| Formula | Space group | System | Method | Remark | Result |
|---|---|---|---|---|---|
| SrAu2ZnGa | I-4m2 | neutral Sr interstitial, 25-atom cell, from the pure elements | SevenNet-0 (machine-learned potential) | - | formation energy 1.74 eV |
| ScPt3Al2 | P63/mmc | (10-10) surface, 3.7 Å film | r2SCAN+SOC | - | work function Φ 4.51 eV |
| CaMgLa2 | P4mm | (110) surface, 10.4 Å film | DFT-HSE06 | - | density of electronic states g(E) within roughly 0.2 eV on either side of the Fermi level 0.936 states/eV per atom |
| MnNaRb2F6 | - | (100) film, around 12 angstroms thick, outermost fluorine swapped out for hydrogen | HSE12 | - | magnetic moment 0.40 μB/atom |
| monoclinic CoMo2W2 | Cm, No. 8 | (010) slab, t_film = 9.4 Å | DFT-r2SCAN | - | mean NN distance 2.566 angstrom; slab thickness d between the centres of the outermost atoms 7.591 angstrom; minimum interatomic distance 2.517 angstrom |
| Ti2NbSi6 | C222 | neutral Si vacancy (14-fold site), 36-atom cell, from the pure elements | PET-MAD-S 1.6 (machine-learned potential) | - | formation energy 2.04 eV |
| tetragonal Ga5RuSc | P4/mmm, No. 123 | - | DFT-r2SCAN | - | density of electronic states g(E) within roughly 0.4 eV on either side of the Fermi level 0.348 states/eV per atom |
| CoPTe | Pca21 | (010) surface, 17.4 Å film | DFT-HSE06 | - | electron affinity 4.24 eV |
| RbCl3 | R-3m | - | TM | doubtful: it includes the strain energy of another functional's geometry | E_f -1.07 eV atom⁻¹ |
| tetragonal Pd9Y2Te | P4/mmm, No. 123 | In dopant on a Pd site (site 2 of 4), on 1 of 36 sublattice sites | DFT-r2SCAN | - | density of electronic states g(E) within roughly 0.4 eV on either side of the Fermi level 0.418 states/eV per atom |
| NbPo2H | R3m | sheet, 1 layer | HISS | - | calculated minimum direct energy gap 2.265 eV |
| monoclinic ZnAg4 | C2/m, No. 12 | (100) slab, t_film = 9.5 Å | HSEsol | doubtful: it includes the strain energy of another functional's geometry | surface formation energy 1.17 J m-2 |
| tetragonal Sn2Co | I4/mcm, No. 140 | Zn dopant on a Co site, on 1 of 8 sublattice sites | DFT-PBEsol | - | density of electronic states g(E) within roughly 0.4 eV on either side of the Fermi level 0.534 states/eV per atom |
| monoclinic Gd2OS2 | P21/c, No. 14 | (010) slab, t_film = 10.4 Å | DFT-r2SCAN | - | magnetic moment 2.80 μB/atom |
| tetragonal Al4InZn3Sr2 | P-4m2, No. 115 | - | HSE12s | - | density of electronic states g(E) within roughly 0.4 eV on either side of the Fermi level 0.286 states/eV per atom |
| TbHg | Pm-3m | (110) surface, 5.2 Å film | DFT-r2SCAN | - | surface formation energy 0.67 J m-2 |
| triclinic Ge3Si11C2 | P1, No. 1 | P dopant on a C site (next to 4 Si), on 1 of 4 sublattice sites | DFT-HSE06 | doubtful: the cell isn't fully relaxed | ΔE_sub -1.46 eV |
| orthorhombic TaYN2O | Pmc21, No. 26 | (110) slab, t_film = 12.5 Å | r2SCAN+D3(BJ) | - | IP 6.04 eV |
| MgAl10O16 | R3m | neutral O vacancy (site 4 of 8), 27-atom cell, from the pure elements | MACE-MPA-0 (machine-learned potential) | - | formation energy 7.73 eV |
| tetragonal CoIr2 | I4/mmm, No. 139 | (110) slab, t_film = 9.4 Å | PBEsol+DMFT | - | largest paramagnetic-state d-shell local moment at long times 0.988 Bohr magnetons; maximum instantaneous local moment of a d shell 1.717 Bohr magnetons; quasiparticle mass enhancement 1.709 |
| orthorhombic CoV15 | Cmmm, No. 65 | neutral vanadium-site vacancy (site 4 of 7), calculated in a cell of 32 atoms | SOGGA | - | density of electronic states g(E) within roughly 0.4 eV on either side of the Fermi level 1.444 states/eV per atom |
| A15 Nb3Al | Pm-3n | Lu substituting for Nb, 16.7% Lu | vdW-DF-C09 | - | density of electronic states g(E) within roughly 0.4 eV on either side of the Fermi level 1.178 states/eV per atom |
| hexagonal RhLa2As2 | P63/mmc, No. 194 | (11-20) slab, t_film = 8.5 Å | DFT-r2SCAN | - | density of electronic states g(E) within roughly 0.2 eV on either side of the Fermi level 0.677 states/eV per atom |
| orthorhombic Au2Cu3Pd3 | Cmmm, No. 65 | - | DFT-r2SCAN | - | density of electronic states g(E) within roughly 0.4 eV on either side of the Fermi level 0.479 states/eV per atom |